With SevenNet-l3i5 (machine-learned potential), we obtain for TiTaMoRu (P4mm) a G$_H$ of 55.61 GPa, a VRH Young's modulus of 154.5 GPa, a second-order elastic constant C$_{11}$ of 286.9 GPa, a second-order elastic constant C$_{12}$ of 196.9 GPa, a second-order elastic constant C$_{13}$ of 200.8 GPa and a second-order elastic constant C$_{33}$ of 313.0 GPa.